enargite AsCu3S4, Cl replacing S (ClS) (site 2 of 3), 1 in 16 by DFT (PBE) → lattice constant a 7.447 Å, lattice constant b 6.619 Å, lattice constant c 6.205 Å, mean distance from the doped site to its 4 nearest neighbours 2.544 Å, change in volume per atom 1.411 %
PdPt3Si4 (Pm), Co replacing Pt (CoPt) (site 2 of 3), under +1.5% of biaxial strain in the (010) plane (on the ordered crystal's own axes), 8.33% Co by DFT-LDA → density of states within about 0.4 eV of the Fermi level 0.262 states/eV per atom
AlIn3N4 (Pm-3m) by DFT (PBEsol) → volume 11.7 Å³ per atom
Ge2NiTi (Pmn21) by DFT (PBEsol) → density of states within about 0.2 eV of the Fermi level 0.418 states/eV per atom
kalsilite (AlKO4Si) (P63) by DFT (PBEsol) → lattice constant a 5.158 Å, lattice constant c 8.807 Å [experimental value: a = 5.16, c = 8.703 Å (kalsilite, 298 K, X-ray diffraction)]
Mo2Si6Ti (C222), neutral Ti vacancy (VTi), 36-atom cell, from the pure elements by PET-OMAD-S (machine-learned potential) → defect formation energy 3.27 eV
SSe2TeZn4 (P3m1) by HSE06@PBE → calculated band gap 1.27 eV
diamond cubic Si (Fd-3m), (001) face, 6.8 Å film, hydrogen-capped by HSE06@PBE → ionization potential 5.70 eV
Zr3WRu2Si3 (Amm2) by DFT (PBE) → density of states within about 0.4 eV of the Fermi level 0.409 states/eV per atom
NiPdSi2 (P21/m), (001) face, 11.8 Å film by DFT (PBE) → work function 4.57 eV
InP, (110) slab, about 8 Å thick by WC → calculated band gap 1.27 eV
PdSbSc (Imm2), neutral Pd vacancy (VPd), under +0.75% of biaxial strain in the (110) plane (on the ordered crystal's own axes), 24-atom cell by DFT (PBEsol) → calculated gap between filled and empty levels 0.000 eV